Task: estimate the r2SCAN molecular dynamics result for one impact of a neutral 5 eV Cl atom on structurally rearranged amorphous Si₃N₄ surface bearing NH₂ and NH groups (incident along the normal, on a line that passes 1.12 Å from N 4.2 Å below the top and 0.41 Å from Si 5.2 Å below the top, slab at 0 K) (remark: not checked against measurements; one trajectory, not a mean; a learned potential made the glass).
Answer: energy along the normal that the reflected Cl lacks to escape 0.43 eV and lateral kinetic energy of the reflected Cl (as it comes clear) 0.2 eV